Calculated properties

Calculations on the (001) surface of Ba2PbF6 in Immm (12.8 Å film) with DFT (PBEsol) yield an E_vac − E_CBM of 0.61 eV. Calculations on the (11-20) surface of BaSrSbI in R3m (7.3 Å film) with DFT-LDA yield a surface energy σ of 0.72 J m-2. With mBEEF, we obtain for a neutral vacancy on the Ga sublattice (9-fold site) in Ga₅Rh₂ in #2 (28 atoms/cell) a DOS near E_F (about ±0.4 eV) of 0.279 states/eV per atom. With r2SCAN meta-GGA, we obtain for a (101̄0) thin film of Zr₈NO₂ (~12 Å thick, indexed on the ordered crystal's axes, outermost O replaced by S) a DOS near E_F (about ±0.2 eV) of 0.823 states/eV per atom.